NbMoAs₂ [P3m1] by PET-OMat-S (machine-learned potential) (remark: without LO-TO splitting) => highest Γ-point phonon frequency 283 1/cm